Calculated properties

| compound | space group | functional | remark | energy of mixing from Ta3Ni2 and Ta3Pt2 in the I4/mmm structure [meV/atom] |
|---|---|---|---|---|
| orthorhombic Ni1 Pt1 Ta3 | Fmm2 | optB86b-vdW | doubtful: it includes the strain energy of another functional's geometry | -13.06 |